Calculated properties

Cl substituting for Al at the (112)[1-10] symmetric tilt grain boundary in θ-CuAl2, one solute atom per 0.83 nm² by PBEsol (remark: not checked against measurements; the solute relaxes over 1 Å off that site) → energy of the solute at its most stable segregation site minus that on a substitutional site in bulk CuAl2 -0.90 eV
P substituting for Al at the coincidence interface of Al-terminated θ-CuAl2(001) with two sheets of graphene, substituting on the most compressed Al site, one solute atom per 1.08 nm², matched at 3:20 surface cells, rotated by 15°, graphene strained by 3.5% and -0.4% by r2SCAN+rVV10 (remark: not checked against measurements; an idealized interface, with no sites tried inside the graphene) → segregation energy relative to a substitutional site in bulk CuAl2 (negative = favorable segregation) 0.26 eV
Cl substituting for Cu at the coincidence interface of Al-terminated θ-CuAl2(001) with O-terminated α-quartz SiO2(0001), interfacial solute density of one atom per 1.08 nm², 3:5 surface cells in coincidence at 15°, SiO2 side strained by 3.5% and -0.4% by r2SCAN (remark: not checked against measurements; an idealized interface, with no sites tried inside the SiO2; the partner has distorted; a lower structure may exist; the solute relaxes over 1 Å off that site) → energy of the solute at its most stable segregation site minus that on a substitutional site in bulk CuAl2 -3.33 eV
Si substituting for Al at the coincidence interface of Al-terminated θ-CuAl2(001) with TiN(001), interfacial solute density of one atom per 0.72 nm², 1:4 surface cells in coincidence at 0°, TiN side strained by 0.3% and 0.3% by r2SCAN (remark: not checked against measurements; an idealized interface, with no sites tried inside the TiN; the solute relaxes over 1 Å off that site) → energy of the solute at its most stable segregation site minus that on a substitutional site in bulk CuAl2 -0.01 eV